Calculated properties

CuMnTe4O10 (P42/nbc), (110) surface / r2SCAN+U / E_vac − E_VBM 7.2 eV
Nd₃FeO₆(110) surface (No. 36) / r2SCAN+U (remark: 4f levels left out) / E_vac − E_VBM 4.7 eV
BaLa2O4 (Pnma), (001) surface / r2SCAN+rVV10 / E_vac − E_VBM 4.6 eV
Li₃AlH₆(112̄0) surface (No. 148) / DFT (r2SCAN) / E_vac − E_VBM 4.8 eV
CuCdAlTe3 (Cc), (010) surface / DFT (r2SCAN) / E_vac − E_VBM 4.8 eV
Li₂CdSnS₄(010) surface (No. 31) / DFT (r2SCAN) / E_vac − E_VBM 6.3 eV
ZnCN₂(011̄2) surface (No. 166) / r2SCAN+rVV10 / E_vac − E_VBM 5.2 eV
La₂(CN₂)₃(100) surface (No. 12) / DFT (r2SCAN) / E_vac − E_VBM 5.2 eV
BaAg₂SnS₄(010) surface (No. 23) / r2SCAN+rVV10 / E_vac − E_VBM 5.6 eV
beta′-MoO3 (P21/c), (001) surface / DFT (r2SCAN) / E_vac − E_VBM 8.0 eV [measured: MoO3 (Pnma): ionisation energy = 9.5 eV]
ZnS (P63mc), (11-20) surface / DFT (r2SCAN) / E_vac − E_VBM 6.3 eV [measured: ZnS (phase not stated): ionisation energy = 7.6 eV]
BeIn₂Se₄(100) surface (No. 82) / r2SCAN+rVV10 / E_vac − E_VBM 6.1 eV
PbGe(BO3)2 (R-3), (0001) surface / DFT (r2SCAN) / E_vac − E_VBM 5.5 eV
ZrW₂O₈(001) surface (No. 15) / DFT (r2SCAN) / E_vac − E_VBM 8.3 eV
SrMg₂Sb₂(101̄1) surface (No. 164) / r2SCAN+rVV10 / E_vac − E_VBM 4.0 eV
Cd₂TiO₄(100) surface (No. 227) / DFT (r2SCAN) / E_vac − E_VBM 6.9 eV